Q: What does r2SCAN+D3(BJ) give for a sheet of SnSSe (remark: doubtful)?
A: The valence band maximum below the vacuum level is 6.59 eV.

Task: estimate the PET-OMAD-S (machine-learned potential) result for MgZnTe$_2$ in P3m1, no. 156.
Answer: formation enthalpy -0.59 eV atom⁻¹

Task: estimate the HSE06+D3(BJ) result for a nanosheet of stannic sulfide (parallel bilayer, S-on-Sn stacking).
Answer: conduction band minimum below the vacuum level 5.13 eV

Q: What does GGA-PBE give for MgCdPbZnTe4 in Cm (1 + 1 superlattice)?
A: The V/N is 35.8 Å3/atom.